Computed values

With DFT-PBEsol, we obtain for an isolated sheet of CdSbSe<sub>3</sub> a lattice constant a of 6.717 Å and a height between the outermost atoms of 3.739 Å.

With DFT-PBEsol, we obtain for WTa (space group Cmmm) a lattice constant a of 3.207 Å, a lattice constant b of 4.577 Å, a lattice constant c of 4.502 Å, a density of 18.33 g/cm³, a mean distance to the nearest neighbour of 2.764 Å and a shortest distance between two atoms of 2.764 Å.

With DFT-PBE, we obtain for an As-on-O substitution (next to 1 Si and 2 Ti) in titanium orthosilicate (TiSiO<sub>4</sub>) (space group Pmn2<sub>1</sub>) (12.5% As substitution) a lattice constant a of 2.801 Å, a lattice constant b of 9.727 Å, a lattice constant c of 4.617 Å, a mean distance from the doped site to its 3 nearest neighbours of 2.519 Å and a change in volume per atom of 11.39 %.

With DFT-PBEsol, we obtain for WMo<sub>3</sub>N<sub>4</sub> (space group P-6m2) a lattice constant a of 2.833 Å, a lattice constant c of 11.34 Å, a density of 11.12 g/cm³, a mean distance to the nearest neighbour of 2.142 Å and a shortest distance between two atoms of 2.124 Å.

With DFT-PBE, we obtain for Co<sub>3</sub>Cu<sub>2</sub> (space group Immm) a lattice constant a of 2.509 Å, a lattice constant b of 3.567 Å, a lattice constant c of 12.66 Å, a density of 8.911 g/cm³, a mean distance to the nearest neighbour of 2.445 Å and a shortest distance between two atoms of 2.364 Å.

Calculations on CoAg (space group P-6m2) with DFT-PBE yield a lattice constant a of 2.709 Å, a lattice constant c of 4.593 Å, a density of 9.489 g/cm³, a mean distance to the nearest neighbour of 2.709 Å and a shortest distance between two atoms of 2.709 Å.

Calculations on high-temperature tetragonal niobyl phosphate with DFT-PBEsol yield a lattice constant a of 6.451 Å and a lattice constant c of 4.069 Å.

With DFT-PBE, we obtain for ZrTa<sub>2</sub>C<sub>3</sub> (space group Pmmm) a lattice constant a of 3.215 Å, a lattice constant b of 4.548 Å and a lattice constant c of 9.647 Å.

With DFT-PBE, we obtain for Zr substituting for Nb in Nb (space group Im-3m) (1 in 32) a lattice constant a of 3.315 Å, a mean distance from the doped site to its 8 nearest neighbours of 2.925 Å and a change in volume per atom of 0.711 %.

With DFT (LDA), we obtain for Li<sub>5</sub>AgCl<sub>6</sub> (space group C2/m) a lattice constant a of 18.65 Å, a lattice constant b of 3.569 Å and a lattice constant c of 6.213 Å.

Calculations on Ti6ZnSn (space group P-6m2) with DFT-PBEsol yield a lattice constant a of 5.721 Å and a lattice constant c of 4.674 Å.

Calculations on Sn2GeSi3N8 (space group Pm) with DFT-PBE yield a lattice constant a of 8.074 Å, a lattice constant b of 3.117 Å, a lattice constant c of 8.078 Å, a density of 4.687 g/cm³, a mean distance to the nearest neighbour of 1.800 Å and a β of the conventional cell of 118.0 °.